monoclinic Co7Cu (C2/m), uniaxial strain ∥ [001]: +1% by PBEsol → lattice constant a 7.763 Å, lattice constant b 3.485 Å, lattice constant c 7.049 Å, density 9.297 g/cm³, mean distance to the nearest neighbour 2.442 Å, shortest distance from Cu to its first shell of neighbours 2.466 Å